Formula; Space group; Case; Method; Remark; Result
reaction cyclo[CCCHCHCH]* → CCHCHCHC* on Si/Ti-terminated C54-TiSi2(131) (axes a < b < c); -; -; r2SCAN+rVV10//rev-vdW-DF2; not checked against measurements; ΔrE for separately adsorbed species 0.45 eV
(2×1)-reconstructed Si(100) surface with each dimer capped by one OH and one H and all OH on the same side of the row; -; band of the Si-O stretch of OH bonded to Si (4 modes per cell), 1.2 nm² surface cell; rev-vdW-DF2; -; harmonic vibrational frequency (intensity-weighted average) 794 cm⁻¹
cubic GaAs; F-43m; substitutional C on the Ga site at the As-core 90° Shockley partial, Burgers vector 1/6⟨112⟩, line along ⟨110⟩, glide plane (111), core structure: glide set, with the double-period reconstruction, one defect per 16.0 Å of line; r²SCAN; "this method missed its lab check in Si; the core shifts or is rebuilt, so it depends on the defects' spacing; includes the potential of a charged line, which depends on the cell"; "binding energy to the dislocation (positive = attractive) for a mid-gap Fermi level, charge state -1 at the core and +1 in the bulk 0.87 eV; Eb to the dislocation (q = +1, Eb > 0 attractive) 0.42 eV; Eb to the dislocation (q = -1, Eb > 0 attractive) 1.77 eV"
hydroxylated wurtzite ZnO(0001), with 5.6 bridging OH per nm²; -; "reaction O-GaEt2* + H2O → O-GaEt(OH)* + C2H6 (co-reactant's ligand exchange; following O-H* + GaEt3 → O-GaEt2* + C2H6; the grafted Ga is bonded to one O and one OH of the surface), 1.08 nm² cell"; r2SCAN+rVV10; the polar slab has an unscreened field; "Ga-O bond length of the newly formed bond in the product 1.90 Å; H-O bond length of the newly formed bond in the product 0.97 Å"
Ir(C2H4)2Cp adsorbed on Ir(211); -; -; rev-vdW-DF2; "this method missed its lab check on binding energies; some starts fell apart, so it may be short-lived"; "ΔG_ads (harmonic approximation, 200 °C, 10 Pa) -2.18 eV; ΔG_ads (harmonic approximation, 300 °C, 10 Pa) -1.84 eV; ΔG_ads (harmonic approximation, 400 °C, 10 Pa) -1.51 eV"
CoSi; P213; randomly placed interstitial H atoms, 3.1 per 100 lattice sites; r2SCAN on PBEsol geometries; -; density of states at the Fermi level 0.15 states/(eV atom)
an isolated pair of neutral Cr and Mn atoms; -; lowest electronic state found, relative to the separate atoms; scalar-relativistic r2SCAN; not checked against measurements; "pair interaction energy at an interatomic distance of 0.2 Å 11084.3 eV; pair interaction energy at an interatomic distance of 0.25 Å 6755.1 eV; pair interaction energy at an interatomic distance of 0.3 Å 4318.6 eV; pair interaction energy at an interatomic distance of 0.35 Å 2903.6 eV; pair interaction energy at an interatomic distance of 0.4 Å 2047.3 eV; pair interaction energy at an interatomic distance of 0.45 Å 1492.0 eV"
In-Ga-Zn oxide (amorphous, 1:1:2 metal atomic ratio); -; "O atom (bonded to 1 In, 1 Ga and 2 Zn; to 1 In, 1 Ga and 1 Zn without the defect; 2.76 Å from the defect) at interstitial H (charge -1; as H on metal; nearest metals Zn at 1.7 Å, In at 2.0 Å, Zn at 2.5 Å, Ga at 3.1 Å and Zn at 3.1 Å)"; r²SCAN; "such values missed their lab check; a learned potential made the glass; usually not the lowest form at this charge"; "electric quadrupole coupling constant C_Q of the O-17 nucleus -2.30 MHz; electric field gradient asymmetry parameter 0.74"